DFT results

When the reaction [S]* + Hf(MeCp)2Me(OMe) → Me* + [S]Hf(MeCp)2(OMe)* (Hf(MeCp)2Me(OMe) = methoxo(methyl)bis(methylcyclopentadienyl)hafnium) at a full inhibitor layer of butanethiol (bound by BuSH → C4H9* + S* + ½ H2; 2.7 per nm²) on clean (110) surface of tungsten (10 Pa gas pressure, 1.48 nm² cell) is calculated with transition-state theory on rev-vdW-DF2//r2SCAN+rVV10 (remark: not checked against measurements; from a constrained structure, not a true saddle; with estimated vibrations), the log10(k/s⁻¹) from the adsorbed state at 250 °C is -1.9.

When the reaction O-H* + Mo(MeCp)(CO)2(NO) → O-Mo(CO)2(NO)* + MeCpH (Mo(MeCp)(CO)2(NO) = dicarbonyl(methylcyclopentadienyl)(nitrosyl)molybdenum) at a full inhibitor layer of acetic acid (bound by AcOH + OH* → C2H3O2* + H2O; 5.4 per nm²) on amorphous Al2O3 surface with an OH density of 7.2 nm⁻² (10 Pa gas pressure, 1.11 nm² cell) is calculated with transition-state theory on optB88-vdW//r2SCAN+rVV10 (remark: not checked against measurements; one patch of a glass that a learned potential made; the reference layer relaxed to a lower form; the slab has a lower form; with estimated vibrations), the log10(k/s⁻¹) from the adsorbed state at 250 °C is -16.0.

When the reaction RuO2(μ-O)2* + H2 → RuHO(OH)(μ-O)2* on amorphous Si3N4 with 4.3 NH2 and 4.3 NH per nm², carrying the product of RuO4 → RuO4* (with new covalent bonds) (10 Pa gas pressure, 1.16 nm² cell) is calculated with transition-state theory on rev-vdW-DF2//r2SCAN+rVV10 (remark: not checked against measurements; a spin crossing wasn't calculated; its edge-sharing tetrahedra may be unusually reactive; its electronic state is in doubt; one patch of a glass that a learned potential made; the precursor's own reaction is doubtful; the slab has a lower form; with estimated vibrations), the log10(k/s⁻¹) from the adsorbed state at 250 °C is 1.5.

When the reaction O-H* + Ru(tmm)(CO)3 → O-Ru(CO)3(tmm·H)* (Ru(tmm)(CO)3 = tricarbonyl(trimethylenemethane)ruthenium) at a full inhibitor layer of (dimethylamino)dimethyl(3,3,3-trifluoropropyl)silane (bound by SiMe2(C2H4CF3)(NMe2) + H* → SiC5H10F3* + C2H7N; 0.7 per nm²) on SiOCH, modeled as methylated amorphous SiO2 with 2.8 Si-CH3 and 1.4 OH per nm² (10 Pa gas pressure, 1.45 nm² cell) is calculated with transition-state theory on optB88-vdW//r2SCAN+rVV10 (remark: not checked against measurements; an unconfirmed saddle; one patch of a glass that a learned potential made; the slab may have a lower form; with estimated vibrations), the log10(k/s⁻¹) from the adsorbed state at 250 °C is -6.8.

When the reaction [C4H9O3P]H* + HfCl4 → [C4H9O3P]HfCl3* + HCl at a full inhibitor layer of butylphosphonic acid (bound by BuPO3H2 + OH* → PC4H10O3* + H2O; 3.3 per nm²), less one molecule per cell, on amorphous HfO2 surface with an OH density of 6.7 nm⁻² (10 Pa gas pressure, 1.19 nm² cell) is calculated with transition-state theory on optB88-vdW//r2SCAN+rVV10 (remark: not checked against measurements; one patch of a glass that a learned potential made; the reference layer relaxed to a lower form; with estimated vibrations), the log10(k/s⁻¹) from the adsorbed state at 250 °C is 4.2.

We ran transition-state theory on optB88-vdW//r2SCAN+rVV10 on the reaction Ta(NtBu)(NMe2)3 → Ta(NtBu)(NMe2)2* + NMe2* (Ta(NtBu)(NMe2)3 = (tert-butylimido)tris(dimethylamido)tantalum) at a full inhibitor layer of (dimethylamino)trimethylsilane (bound by SiMe3(NMe2) → SiC5H14N* + ½ H2; 1.9 per nm²) on clean (0001) surface of ruthenium (10 Pa gas pressure, 1.57 nm² cell) (remark: not checked against measurements; from a constrained structure, not a true saddle; the inhibitors move aside, over an unknown barrier; with estimated vibrations) and found that its log10(k/s⁻¹) from the adsorbed state at 250 °C is -9.1.